Simulation summary

According to r²SCAN, MgPd$_{2}$CuGa$_{2}$ (P-3m1) has an ε$_{2}$^inter(0.5 eV) of 39, an ε$_{2}$^inter(0.75 eV) of 24, an ε$_{2}$^inter(1 eV) of 8.4, an ε$_{2}$^inter(1.25 eV) of 4.1, an ε$_{2}$^inter(1.5 eV) of 2.8 and an ε$_{2}$^inter(2 eV) of 7.0. According to r²SCAN, Mg$_{9}$GaSn$_{2}$ (P4/mmm) has an ε$_{2}$^inter(0.5 eV) of 41, an ε$_{2}$^inter(0.75 eV) of 16, an ε$_{2}$^inter(1 eV) of 20, an ε$_{2}$^inter(1.25 eV) of 48, an ε$_{2}$^inter(1.5 eV) of 31 and an ε$_{2}$^inter(2 eV) of 38. At the r²SCAN level, LaAg$_{4}$Ga$_{8}$ (I4/mmm) shows an ε$_{2}$^inter(3 eV) of 14 and an ε$_{2}$^inter(5 eV) of 4.3. According to r²SCAN, MgNi$_{4}$Sn$_{5}$ (C2/m) has an ε$_{2}$^inter(3 eV) of 11 and an ε$_{2}$^inter(5 eV) of 8.9. At the r²SCAN+rVV10 level, Y$_{3}$CTe$_{2}$ (C2/c) shows an ε$_{2}$^inter(3 eV) of 8.5 and an ε$_{2}$^inter(5 eV) of 8.9. At the r²SCAN level, CoAl$_{3}$ (P6$_{3}$/mmc) shows an ε$_{2}$^inter(0.5 eV) of 7.9, an ε$_{2}$^inter(0.75 eV) of 8.4, an ε$_{2}$^inter(1 eV) of 5.0, an ε$_{2}$^inter(1.25 eV) of 5.3, an ε$_{2}$^inter(1.5 eV) of 10 and an ε$_{2}$^inter(2 eV) of 21. At the r²SCAN level, Ni2ZnIn2 (Immm) shows an ε$_{2}$^inter(0.5 eV) of 51, an ε$_{2}$^inter(0.75 eV) of 20, an ε$_{2}$^inter(1 eV) of 10, an ε$_{2}$^inter(1.25 eV) of 9.4, an ε$_{2}$^inter(1.5 eV) of 12 and an ε$_{2}$^inter(2 eV) of 15. According to r²SCAN, Mg6ZnSn (P4/mmm) has an ε$_{2}$^inter(0.5 eV) of 96, an ε$_{2}$^inter(0.75 eV) of 43, an ε$_{2}$^inter(1 eV) of 40, an ε$_{2}$^inter(1.25 eV) of 42, an ε$_{2}$^inter(1.5 eV) of 36 and an ε$_{2}$^inter(2 eV) of 19. At the r²SCAN level, Ti$_{6}$MoPd (I4/mmm) shows an ε$_{2}$^inter(0.5 eV) of 88, an ε$_{2}$^inter(0.75 eV) of 70, an ε$_{2}$^inter(1 eV) of 48, an ε$_{2}$^inter(1.25 eV) of 33, an ε$_{2}$^inter(1.5 eV) of 29 and an ε$_{2}$^inter(2 eV) of 24. According to r²SCAN, D03 Fe$_{3}$Ga (Fm-3m) has an ε$_{2}$^inter(3 eV) of 13 and an ε$_{2}$^inter(5 eV) of 6.0. According to r²SCAN+rVV10, La$_{2}$SbTe (P4/mmm) has an ε$_{2}$^inter(0.5 eV) of 4.0, an ε$_{2}$^inter(0.75 eV) of 2.2, an ε$_{2}$^inter(1 eV) of 0.92, an ε$_{2}$^inter(1.25 eV) of 1.6, an ε$_{2}$^inter(1.5 eV) of 2.9 and an ε$_{2}$^inter(2 eV) of 6.0. At the r²SCAN level, HoCuGe (P6$_{3}$/mmc) shows an ε$_{2}$^inter(0.5 eV) of 8.0, an ε$_{2}$^inter(0.75 eV) of 6.6, an ε$_{2}$^inter(1 eV) of 44, an ε$_{2}$^inter(1.25 eV) of 42, an ε$_{2}$^inter(1.5 eV) of 23 and an ε$_{2}$^inter(2 eV) of 19.